Relaxed structures from a DFT study of interstitial O near the interface of SiO2 on Si(111)

They can include metastable forms and reference structures, such as a clean host or a free molecule. Learned potentials proposed many of the starting structures, and made any amorphous part.

A periodic cell (H6O86Si182), relaxed in r2SCAN:
274
Lattice="11.5491 0 0 0 13.3358 0 -0.2515 0.7446 30.4363" pbc="T T T"
Si 11.383 0.658 0.021
O 9.856 0.146 0.216
Si 9.532 3.616 0.548
Si 9.614 10.234 0.642
O 0.612 12.702 0.628
Si 7.311 0.164 0.66
Si 2.007 3.539 0.722
Si 0.023 6.878 0.709
Si 3.803 6.877 0.731
Si 1.995 10.097 0.715
Si 5.62 10.308 0.699
Si 3.713 0.407 0.754
Si 5.693 3.556 0.805
Si 7.615 6.818 0.821
Si 11.523 2.581 1.348
Si 7.617 9.134 1.323
Si 7.642 2.41 1.387
Si 2.007 12.316 1.401
Si 9.222 12.43 1.357
Si 1.917 5.759 1.493
Si 9.603 5.788 1.48
Si 11.53 9.119 1.456
Si 5.684 5.758 1.569
Si 3.861 9.04 1.558
Si 5.486 12.474 1.562
Si 3.817 2.502 1.744
Si 11.496 2.45 3.744
Si 7.643 9.137 3.729
Si 9.585 12.496 3.716
Si 7.651 2.453 3.772
Si 9.601 5.779 3.832
Si 11.501 9.12 3.811
Si 1.902 12.454 3.784
Si 1.888 5.761 3.851
Si 5.704 5.798 3.902
Si 3.811 9.113 3.891
Si 5.694 12.477 3.887
Si 3.804 2.47 4.032
Si 7.666 11.357 4.549
Si 11.493 11.364 4.548
Si 1.841 1.327 4.624
Si 9.573 1.355 4.569
Si 7.656 4.674 4.594
Si 11.506 4.652 4.612
Si 1.866 7.998 4.614
Si 5.75 8.03 4.638
Si 9.559 8.022 4.579
Si 5.753 1.353 4.673
Si 3.794 4.703 4.721
Si 3.785 11.344 4.662
Si 9.576 1.353 6.941
Si 7.659 11.351 6.928
Si 11.487 11.363 6.923
Si 1.848 1.34 6.99
Si 5.743 1.349 7.015
Si -0.047 4.675 6.969
Si 3.797 4.698 7.047
Si 7.658 4.688 6.956
Si 1.87 8.013 6.966
Si 5.742 8.031 6.992
Si 9.566 8.025 6.954
Si 3.786 11.351 7.012
Si 9.571 3.572 7.741
Si -0.056 6.907 7.744
Si 1.841 10.237 7.744
Si 9.574 10.249 7.747
Si 3.792 0.247 7.781
Si 7.665 0.225 7.753
Si 11.472 0.229 7.769
Si 1.863 3.568 7.778
Si 5.741 3.582 7.767
Si 3.801 6.929 7.776
Si 7.652 6.908 7.773
Si 5.734 10.257 7.762
Si 3.793 0.254 10.149
Si 1.867 3.58 10.129
Si 5.747 3.586 10.111
Si 9.571 3.585 10.094
Si -0.044 6.918 10.109
Si 3.799 6.923 10.123
Si 7.647 6.92 10.14
Si 1.841 10.234 10.1
Si 5.73 10.26 10.122
Si 9.575 10.257 10.12
Si -0.081 13.569 10.134
Si 7.652 13.565 10.11
Si -0.073 2.469 10.888
Si 3.814 2.503 10.894
Si 7.663 2.452 10.883
Si 1.879 5.804 10.914
Si 5.71 5.798 10.916
Si 9.584 5.81 10.886
Si -0.073 9.127 10.938
Si 3.783 9.152 10.872
Si 7.654 9.153 10.917
Si 1.852 12.45 10.884
Si 5.725 12.474 10.931
Si 9.544 12.466 10.959
Si -0.069 2.479 13.235
Si 3.826 2.536 13.243
Si 7.675 2.454 13.232
Si 9.601 5.822 13.235
Si 3.775 9.154 13.216
Si 1.843 12.44 13.232
Si 1.891 5.811 13.281
Si 5.702 5.792 13.278
Si -0.085 9.126 13.318
Si 7.655 9.164 13.281
Si 5.721 12.481 13.302
Si 9.517 12.481 13.337
Si 1.896 1.364 13.856
Si 7.68 4.688 13.936
Si 5.727 1.398 14.026
Si -0.039 4.695 14.039
Si 5.706 8.044 13.95
Si 3.778 11.357 14.033
Si 9.581 1.383 14.12
Si 1.88 8.034 14.058
Si 9.527 8.007 14.129
Si -0.108 11.364 14.07
Si 3.781 4.723 14.194
Si 7.604 11.351 14.199
Si 1.93 1.346 16.142
Si 7.708 4.663 16.25
Si 5.698 8.053 16.267
Si 5.719 1.419 16.37
Si -0.007 4.714 16.393
Si 1.89 8.047 16.418
Si 3.746 11.352 16.385
Si 11.381 11.365 16.43
Si 9.604 1.417 16.515
Si 9.493 7.951 16.524
Si 3.779 4.737 16.647
Si 7.561 11.337 16.628
Si 3.802 13.593 17.049
Si 7.464 6.804 17.14
Si 1.771 10.286 17.117
Si 0.059 13.625 17.073
Si 1.822 3.448 17.177
Si 5.813 3.65 17.161
Si -0.028 6.934 17.183
Si 7.61 13.653 17.184
Si 9.624 3.687 17.26
Si 3.859 7.062 17.319
Si 5.564 10.166 17.287
Si 9.505 10.162 17.322
H 3.753 13.635 18.531
O 0.499 0.457 18.664
O 6.937 6.495 18.697
O 7.419 0.557 18.808
O 1.537 2.978 18.754
O 6.169 3.89 18.766
O 1.641 10.338 18.751
O 9.736 3.92 18.902
O 4.133 7.467 18.922
O 5.246 9.87 18.902
O 9.583 9.931 18.971
Si 0.174 6.844 19.516
Si 1.159 1.627 19.572
Si 6.576 5.204 19.636
H 1.22 5.864 19.892
Si 4.535 8.75 19.868
O 7.989 11.67 20.031
O 10.261 6.295 20.057
O 0.6 8.309 20.131
Si 9.525 4.845 20.232
Si 1.608 9.59 20.177
Si 8.004 13.275 20.166
O 2.462 1.038 20.319
Si 8.916 10.392 20.372
O 9.499 13.812 20.406
O 7.93 4.938 20.475
O 3.139 9.218 20.541
O 5.305 5.444 20.621
O 0.078 1.946 20.726
O 5.532 8.514 21.146
O 7.991 9.266 21.062
O 1.107 10.668 21.265
O 10.044 10.773 21.445
O 7.128 13.712 21.413
Si 10.613 0.929 21.473
O 4.697 1.324 21.553
O 10.126 4.196 21.565
Si 3.104 1.422 21.742
O -0.151 12.946 21.973
Si 6.711 9.193 22.054
Si -0.127 11.332 22.052
O 2.693 2.937 22.155
Si 5.174 5.569 22.228
Si 5.978 0.85 22.397
O 6.618 6.146 22.65
O 1.355 6.813 22.586
O 6.296 10.662 22.604
O 10.008 1.815 22.694
O 3.919 6.49 22.712
Si 10.431 3.379 22.911
O 2.575 13.769 22.923
O 5.094 4.135 22.968
H 0.567 7.203 22.969
O 6.564 2.027 23.316
O 0.425 3.466 23.281
O 5.539 12.998 23.371
Si 1.993 3.405 23.546
O 7.103 8.444 23.458
Si 2.548 6.365 23.59
O -0.025 10.9 23.594
Si 6.023 11.572 23.911
Si 7.004 6.924 23.997
Si 5.951 3.309 24.052
O 2.483 4.83 24.061
O 9.703 4.048 24.175
Si 2.248 0.734 24.494
O 8.391 6.349 24.637
O 2.346 2.329 24.7
O 7.188 4.09 24.694
O 4.806 11.04 24.827
O 7.326 11.749 24.87
O 0.734 13.665 24.854
O 5.761 6.654 25.024
O 2.385 7.184 24.988
Si 0.699 10.613 24.997
O 2.278 10.923 24.965
Si 8.59 4.776 25.056
H 9.853 13.192 25.099
O 4.972 2.93 25.277
O 0.577 9.042 25.3
O 3.316 13.27 25.41
Si 3.54 11.676 25.611
Si 11.118 13.087 25.824
Si 1.472 7.949 26.081
O 0.006 11.544 26.123
Si 7.544 11.957 26.465
O 8.925 4.61 26.629
Si 5.721 6.301 26.61
Si 5.098 3.299 26.846
O 0.352 7.109 26.927
O 8.942 11.252 26.882
O 7.552 13.516 26.883
O 5.839 4.736 26.976
O 7.01 7.096 27.128
O 2.462 8.595 27.193
O 3.757 11.435 27.2
O 11.003 13.887 27.228
O 4.343 6.79 27.262
O 6.367 11.237 27.277
O 5.923 2.138 27.575
O 3.67 3.39 27.565
O 10.877 3.196 27.7
O 10.646 9.34 27.786
O 1.58 1.901 27.89
Si 9.351 3.702 27.898
Si 7.245 1.327 27.982
O 8.471 2.359 27.976
O 9.46 7.025 28.024
Si 10.907 7.746 28.045
Si 3.751 8.074 28.024
O 4.891 9.211 28.039
Si 5.017 10.819 28.017
Si -0.011 1.772 28.148
Si 9.335 10.25 28.085
Si 7.973 7.615 28.279
O 8.093 9.226 28.305
Si 2.73 2.719 28.675
O 9.215 4.465 29.326
O 9.522 11.109 29.436
O -0.005 7.545 29.511
O 3.376 7.663 29.529
O 5.067 11.336 29.537
O 7.015 14.047 29.454
O 3.515 1.624 29.595
O 2.054 3.913 29.561
O 7.294 7.162 29.657
H 1.765 10.828 29.658
H 5.277 4.325 29.759

A periodic cell (H6O86Si182), relaxed in HSE06:
274
Lattice="11.5491 0 0 0 13.3358 0 -0.2515 0.7446 30.4363" pbc="T T T"
Si 11.158 0.447 0.505
Si 9.554 3.654 0.523
O 1.003 12.98 0.509
Si 7.641 0.215 0.631
Si 0.059 6.889 0.726
Si 3.819 6.88 0.744
Si 9.633 10.242 0.664
Si 5.66 10.31 0.704
Si 3.913 0.362 0.799
Si 1.984 3.434 0.751
Si 5.708 3.572 0.824
Si 2.002 10.128 0.768
Si 7.646 6.862 0.857
Si 7.687 2.46 1.392
Si 11.447 2.56 1.439
Si 7.642 9.161 1.375
Si 1.931 5.703 1.48
Si 9.632 5.812 1.473
Si 0.001 9.123 1.486
Si 2.153 12.333 1.472
Si 5.769 12.502 1.507
Si 9.517 12.456 1.465
Si 5.714 5.778 1.584
Si 3.876 9.055 1.581
Si 3.853 2.476 1.756
Si 7.679 2.465 3.781
Si 11.493 2.483 3.811
Si 1.902 5.761 3.844
Si 9.614 5.786 3.83
Si 7.651 9.146 3.77
Si 11.51 9.125 3.836
Si 1.89 12.468 3.822
Si 9.576 12.475 3.818
Si 5.714 5.803 3.914
Si 3.824 9.125 3.908
Si 5.735 12.486 3.86
Si 3.824 2.47 4.043
Si 1.851 1.346 4.645
Si 9.581 1.359 4.609
Si -0.032 4.682 4.644
Si 7.671 4.685 4.601
Si 1.88 7.998 4.617
Si 9.569 8.023 4.594
Si 3.807 11.366 4.645
Si 7.659 11.352 4.611
Si 11.503 11.357 4.6
Si 5.778 1.355 4.67
Si 3.805 4.704 4.724
Si 5.757 8.034 4.657
Si 1.856 1.347 7.004
Si 5.756 1.351 7.013
Si 9.579 1.357 6.97
Si -0.038 4.692 6.992
Si 3.805 4.7 7.049
Si 7.668 4.694 6.96
Si 1.88 8.014 6.969
Si 5.748 8.034 7.005
Si 9.574 8.026 6.966
Si -0.053 11.36 6.959
Si 3.804 11.365 7.001
Si 7.66 11.351 6.971
Si 1.863 10.239 7.745
Si 7.668 0.23 7.773
Si 11.481 0.233 7.782
Si 3.803 0.255 7.781
Si 1.872 3.574 7.785
Si 5.751 3.584 7.762
Si 9.579 3.581 7.752
Si -0.047 6.919 7.761
Si 3.808 6.929 7.779
Si 7.659 6.911 7.78
Si 9.581 10.246 7.765
Si 5.734 10.258 7.779
Si 3.798 0.256 10.147
Si 1.872 3.582 10.13
Si 5.753 3.586 10.105
Si 9.575 3.591 10.1
Si -0.04 6.924 10.119
Si 3.803 6.922 10.122
Si 7.65 6.92 10.142
Si 1.851 10.235 10.099
Si 5.729 10.259 10.132
Si 9.578 10.255 10.13
Si -0.077 13.571 10.139
Si 7.654 13.569 10.121
Si -0.069 2.471 10.885
Si 3.82 2.505 10.887
Si 7.667 2.456 10.885
Si 1.883 5.804 10.911
Si 5.713 5.796 10.91
Si 9.587 5.815 10.889
Si -0.066 9.132 10.944
Si 3.786 9.148 10.875
Si 7.656 9.152 10.918
Si 1.857 12.451 10.88
Si 5.727 12.476 10.931
Si 9.548 12.466 10.957
Si -0.067 2.478 13.226
Si 3.831 2.535 13.232
Si 7.677 2.455 13.231
Si 9.598 5.824 13.235
Si 3.775 9.148 13.213
Si 1.842 12.437 13.224
Si 1.891 5.807 13.27
Si 5.701 5.789 13.268
Si -0.086 9.126 13.319
Si 7.655 9.16 13.277
Si 5.72 12.481 13.295
Si 9.517 12.479 13.329
Si 1.899 1.364 13.838
Si 7.676 4.689 13.929
Si 5.707 8.038 13.941
Si 5.729 1.397 14.018
Si -0.041 4.694 14.024
Si 1.878 8.026 14.045
Si 3.778 11.353 14.016
Si 9.585 1.38 14.11
Si 9.525 8.006 14.132
Si -0.11 11.365 14.065
Si 3.781 4.721 14.181
Si 7.601 11.348 14.181
Si 1.936 1.345 16.121
Si 7.694 4.657 16.241
Si 5.695 8.043 16.256
Si 5.72 1.412 16.359
Si -0.015 4.71 16.37
Si 1.883 8.035 16.396
Si 3.738 11.345 16.359
Si 11.371 11.363 16.422
Si 9.611 1.409 16.499
Si 9.48 7.944 16.527
Si 3.775 4.735 16.625
Si 7.55 11.331 16.599
Si 3.803 13.583 17.024
Si 7.448 6.789 17.148
Si 1.763 10.274 17.079
Si 0.073 13.624 17.06
Si 1.818 3.449 17.151
Si 5.802 3.643 17.152
Si 9.614 3.681 17.229
Si -0.035 6.925 17.169
Si 7.615 13.643 17.159
Si 3.854 7.056 17.3
Si 5.554 10.159 17.261
Si 9.485 10.162 17.312
H 3.751 13.616 18.504
O 0.544 0.461 18.639
O 1.53 2.993 18.727
O 6.906 6.468 18.696
O 1.639 10.308 18.709
O 7.434 0.532 18.781
O 6.138 3.88 18.759
O 9.713 3.921 18.866
O 4.134 7.46 18.9
O 5.235 9.864 18.872
O 9.529 9.953 18.96
Si 1.196 1.634 19.547
Si 0.163 6.829 19.502
Si 6.551 5.18 19.643
Si 4.527 8.748 19.841
H 1.202 5.851 19.891
O 10.247 6.281 20.03
O 0.594 8.295 20.102
Si 1.602 9.573 20.136
O 7.979 11.691 20.091
Si 9.51 4.834 20.2
Si 8.022 13.296 20.154
O 2.536 1.099 20.271
Si 8.892 10.393 20.379
O 9.528 13.813 20.354
O 7.919 4.923 20.46
O 3.128 9.207 20.507
O 0.126 1.91 20.718
O 5.294 5.384 20.655
O 5.512 8.531 21.128
O 7.966 9.27 21.068
O 1.105 10.667 21.201
Si 10.633 0.907 21.44
O 10.047 10.726 21.435
O 7.171 13.815 21.385
O 10.125 4.163 21.511
O 4.749 1.419 21.559
Si 3.152 1.476 21.707
O -0.167 12.909 21.943
Si 6.68 9.202 22.05
Si -0.122 11.298 22.016
O 2.675 2.963 22.143
Si 5.15 5.53 22.262
Si 6.026 0.914 22.39
O 1.338 6.825 22.618
O 6.282 10.671 22.602
O 10.015 1.794 22.651
O 6.582 6.137 22.666
O 3.893 6.452 22.733
Si 10.403 3.364 22.87
O 2.645 13.781 22.856
H 0.566 7.235 23.008
O 5.082 4.128 23.06
O 6.617 2.064 23.34
O 0.388 3.472 23.269
O 5.591 13.031 23.326
Si 1.953 3.401 23.532
O 7.043 8.446 23.453
O 0.027 10.835 23.541
Si 2.524 6.349 23.614
Si 6.031 11.604 23.894
Si 6.972 6.929 24
Si 5.965 3.299 24.125
O 9.626 4.034 24.1
O 2.433 4.815 24.077
Si 2.246 0.712 24.409
O 8.388 6.375 24.579
O 2.3 2.301 24.662
O 0.73 13.593 24.657
O 7.162 4.121 24.798
O 4.81 11.093 24.81
H 9.841 13.067 24.838
O 7.327 11.764 24.865
Si 8.592 4.816 25.028
O 2.372 7.157 25.018
Si 0.719 10.584 24.966
O 2.297 10.884 24.978
O 5.771 6.645 25.069
O 4.998 2.813 25.323
O 0.581 9.024 25.301
O 3.275 13.266 25.375
Si 3.536 11.686 25.604
Si 11.083 13.056 25.606
O -0.008 11.55 26.035
Si 1.467 7.939 26.102
Si 7.541 12.004 26.454
O 9.023 4.761 26.579
Si 5.689 6.237 26.64
O 7.546 13.572 26.83
Si 5.005 3.192 26.895
O 8.936 11.312 26.899
O 10.914 13.973 26.91
O 5.66 4.67 27.01
O 0.337 7.126 26.955
O 7.023 6.921 27.2
O 2.454 8.591 27.209
O 3.766 11.474 27.195
O 4.341 6.807 27.284
O 6.364 11.308 27.283
O 3.535 3.172 27.543
O 10.889 3.234 27.555
O 5.862 2.092 27.696
O 8.4 2.522 27.719
Si 9.387 3.781 27.813
O 10.62 9.362 27.782
Si 7.292 1.394 27.928
Si -0.186 1.743 27.975
Si 3.761 8.101 28.025
O 4.894 9.241 27.98
Si 5.022 10.846 28.006
O 1.413 1.731 28.098
O 9.469 7.046 28.104
Si 10.905 7.781 28.072
Si 9.292 10.252 28.061
O 8.049 9.213 28.154
Si 7.963 7.606 28.279
Si 2.636 2.568 28.734
O 9.275 4.434 29.298
O 7.343 0.8 29.427
O 10.586 1.403 29.357
O 0.018 7.614 29.528
O 3.421 7.723 29.546
O 9.446 11.048 29.455
O 5.082 11.309 29.543
O 3.502 1.532 29.64
O 2.028 3.814 29.597
O 7.297 7.262 29.69
H 1.777 10.885 29.713
H 5.295 4.34 29.78

A periodic cell (H6O86Si182, charge +1, net moment 1 μB), relaxed in HSE06:
274
Lattice="11.5491 0 0 0 13.3358 0 -0.2515 0.7446 30.4363" pbc="T T T"
Si 11.155 0.445 0.498
Si 9.552 3.655 0.517
O 0.994 12.971 0.514
Si 7.637 0.213 0.624
Si 1.982 3.431 0.742
Si 0.059 6.888 0.72
Si 3.818 6.877 0.736
Si 9.634 10.242 0.658
Si 5.659 10.31 0.697
Si 3.908 0.362 0.789
Si 5.708 3.572 0.817
Si 2.006 10.124 0.762
Si 7.646 6.862 0.852
Si 7.689 2.46 1.387
Si 11.447 2.561 1.432
Si 7.645 9.162 1.371
Si 1.933 5.702 1.477
Si 9.634 5.813 1.47
Si 0.005 9.124 1.482
Si 2.154 12.33 1.466
Si 5.766 12.503 1.503
Si 9.514 12.457 1.461
Si 5.716 5.777 1.58
Si 3.88 9.052 1.576
Si 3.856 2.477 1.75
Si 7.678 2.464 3.774
Si 11.492 2.482 3.802
Si 1.901 5.759 3.838
Si 9.614 5.785 3.825
Si 7.652 9.145 3.764
Si 11.511 9.123 3.83
Si 1.893 12.465 3.818
Si 9.576 12.473 3.812
Si 5.714 5.802 3.909
Si 3.825 9.122 3.902
Si 5.734 12.485 3.855
Si 3.822 2.468 4.036
Si 1.853 1.345 4.641
Si 9.584 1.359 4.605
Si -0.029 4.68 4.641
Si 7.674 4.684 4.598
Si 1.884 7.997 4.614
Si 9.572 8.024 4.592
Si 3.81 11.364 4.644
Si 7.661 11.352 4.608
Si 11.507 11.357 4.596
Si 5.781 1.355 4.667
Si 3.807 4.703 4.721
Si 5.761 8.033 4.654
Si 1.855 1.346 6.998
Si 5.755 1.35 7.008
Si 9.578 1.355 6.965
Si -0.039 4.69 6.988
Si 3.804 4.699 7.045
Si 7.667 4.693 6.955
Si 1.88 8.012 6.964
Si 5.748 8.033 7.001
Si 9.574 8.025 6.962
Si 7.66 11.349 6.967
Si -0.053 11.358 6.954
Si 3.805 11.362 6.998
Si 1.865 10.239 7.745
Si 7.671 0.23 7.772
Si 11.483 0.232 7.781
Si 3.805 0.254 7.78
Si 1.875 3.573 7.785
Si 5.754 3.583 7.762
Si 9.582 3.58 7.752
Si -0.044 6.919 7.761
Si 3.811 6.929 7.778
Si 7.663 6.91 7.78
Si 9.584 10.246 7.765
Si 5.737 10.258 7.78
Si 3.797 0.255 10.143
Si 1.871 3.58 10.128
Si 5.752 3.585 10.103
Si 9.573 3.589 10.098
Si -0.04 6.923 10.116
Si 3.802 6.921 10.12
Si 7.649 6.919 10.141
Si 1.85 10.233 10.098
Si 5.729 10.258 10.132
Si 9.577 10.253 10.128
Si -0.078 13.57 10.136
Si 7.653 13.567 10.118
Si -0.066 2.471 10.887
Si 3.824 2.505 10.89
Si 7.67 2.455 10.887
Si 1.887 5.805 10.913
Si 5.716 5.796 10.914
Si 9.59 5.815 10.892
Si -0.064 9.131 10.947
Si 3.788 9.148 10.878
Si 7.659 9.152 10.922
Si 1.859 12.45 10.883
Si 5.729 12.476 10.934
Si 9.55 12.466 10.961
Si -0.069 2.477 13.226
Si 3.829 2.536 13.233
Si 7.675 2.452 13.231
Si 9.598 5.823 13.234
Si 3.773 9.147 13.214
Si 1.84 12.436 13.225
Si 1.89 5.805 13.27
Si 5.699 5.787 13.269
Si -0.088 9.123 13.321
Si 7.655 9.159 13.279
Si 5.719 12.48 13.295
Si 9.513 12.478 13.33
Si 1.902 1.364 13.844
Si 7.679 4.689 13.935
Si 5.71 8.039 13.948
Si 5.731 1.398 14.026
Si -0.037 4.694 14.029
Si 3.781 11.354 14.022
Si 9.589 1.38 14.117
Si 1.882 8.027 14.053
Si 9.527 8.005 14.14
Si -0.107 11.365 14.073
Si 3.784 4.722 14.19
Si 7.603 11.348 14.191
Si 1.934 1.343 16.125
Si 7.692 4.654 16.243
Si 5.692 8.042 16.26
Si 5.715 1.411 16.365
Si -0.016 4.712 16.373
Si 1.878 8.033 16.401
Si 3.735 11.345 16.361
Si 11.365 11.361 16.426
Si 9.607 1.409 16.504
Si 9.479 7.939 16.531
Si 3.771 4.734 16.63
Si 7.547 11.331 16.607
Si 3.804 13.582 17.035
Si 1.765 10.276 17.089
Si 0.076 13.623 17.069
Si 1.818 3.448 17.161
Si 5.804 3.644 17.162
Si 9.618 3.684 17.24
Si 7.449 6.788 17.158
Si -0.033 6.925 17.182
Si 7.615 13.646 17.172
Si 3.856 7.06 17.312
Si 5.555 10.16 17.272
Si 9.486 10.158 17.323
H 3.752 13.614 18.514
O 0.546 0.462 18.643
O 1.524 2.993 18.731
O 6.906 6.467 18.7
O 1.639 10.311 18.714
O 7.43 0.539 18.788
O 6.141 3.881 18.763
O 9.715 3.927 18.871
O 4.134 7.463 18.906
O 5.231 9.866 18.876
O 9.532 9.941 18.964
Si 0.164 6.832 19.519
Si 1.194 1.635 19.558
Si 6.551 5.181 19.654
H 1.204 5.854 19.905
Si 4.525 8.751 19.853
O 10.245 6.286 20.033
O 0.591 8.302 20.105
Si 1.599 9.58 20.146
O 7.986 11.688 20.069
Si 9.512 4.838 20.21
Si 8.022 13.293 20.16
O 2.537 1.1 20.272
Si 8.893 10.392 20.383
O 9.525 13.818 20.356
O 7.92 4.924 20.465
O 3.125 9.21 20.511
O 0.12 1.911 20.721
O 5.291 5.386 20.657
O 5.512 8.534 21.133
O 7.963 9.273 21.069
O 1.102 10.677 21.204
Si 10.626 0.911 21.447
O 10.046 10.731 21.436
O 7.168 13.791 21.394
O 10.133 4.168 21.516
O 4.752 1.415 21.555
Si 3.156 1.475 21.711
O -0.173 12.914 21.949
Si -0.126 11.304 22.024
O 2.679 2.962 22.143
Si 6.679 9.208 22.057
Si 5.147 5.535 22.266
Si 6.025 0.91 22.395
O 1.33 6.826 22.617
O 6.28 10.68 22.599
O 10.006 1.8 22.654
O 6.579 6.148 22.662
O 3.887 6.455 22.729
Si 10.407 3.367 22.877
O 2.646 13.78 22.856
H 0.558 7.229 23.012
O 5.083 4.132 23.061
O 6.621 2.069 23.33
O 0.392 3.461 23.27
O 5.584 13.037 23.34
Si 1.957 3.399 23.534
O 7.041 8.453 23.459
O 0.022 10.836 23.546
Si 2.519 6.351 23.612
Si 6.028 11.606 23.897
Si 6.971 6.934 24
Si 5.97 3.3 24.121
O 9.635 4.044 24.105
O 2.432 4.817 24.075
Si 2.248 0.712 24.411
O 8.387 6.381 24.577
O 2.309 2.301 24.663
O 0.73 13.597 24.656
O 7.166 4.123 24.792
O 4.809 11.088 24.812
H 9.841 13.062 24.832
O 7.327 11.762 24.863
Si 8.593 4.823 25.027
O 2.369 7.159 25.015
Si 0.717 10.584 24.97
O 2.296 10.881 24.975
O 5.769 6.645 25.066
O 5.006 2.809 25.319
O 0.576 9.024 25.304
O 3.274 13.263 25.377
Si 3.534 11.683 25.603
Si 11.082 13.056 25.602
O -0.005 11.554 26.039
Si 1.465 7.939 26.1
Si 7.54 12.004 26.452
O 9.019 4.766 26.58
Si 5.687 6.237 26.637
O 7.545 13.572 26.827
Si 5.006 3.191 26.89
O 8.936 11.313 26.898
O 10.905 13.978 26.903
O 5.661 4.669 27.006
O 0.338 7.124 26.955
O 7.02 6.924 27.198
O 2.453 8.591 27.208
O 3.763 11.469 27.194
O 4.34 6.806 27.282
O 6.364 11.307 27.283
O 3.534 3.171 27.535
O 10.888 3.238 27.556
O 5.861 2.094 27.698
O 8.4 2.522 27.719
Si 9.385 3.783 27.808
O 10.621 9.362 27.781
Si 7.291 1.395 27.923
Si -0.19 1.744 27.968
Si 3.76 8.1 28.021
O 4.894 9.24 27.987
Si 5.021 10.845 28.002
O 1.409 1.73 28.095
O 9.468 7.046 28.104
Si 10.904 7.78 28.068
Si 9.293 10.252 28.057
O 8.049 9.214 28.159
Si 7.962 7.607 28.275
Si 2.634 2.567 28.723
O 9.272 4.435 29.297
O 7.343 0.799 29.423
O 10.587 1.401 29.353
O 0.018 7.614 29.526
O 3.418 7.717 29.543
O 9.45 11.049 29.453
O 5.082 11.312 29.54
O 3.498 1.533 29.635
O 2.029 3.812 29.592
O 7.297 7.26 29.689
H 1.779 10.883 29.708
H 5.296 4.34 29.774
